Computed values

According to r2SCAN+rVV10, Cm2SiBr2 (P-3m1, No. 164) has a computed energy gap for the semiconducting spin direction of 0.92 eV. At the r2SCAN+U level, Br8Pu3Tl (R-3m, No. 166) shows a computed energy gap for the semiconducting spin direction of 4.75 eV.